Formula & Functional & Shortest distance across [Å] & Interface dipole [eV] \\
\hline
Ni$_{3}$Se$_{2}$(10-11) on a PtP$_{2}$(100) substrate & r2SCAN+rVV10 & 2.17 & -0.74 \\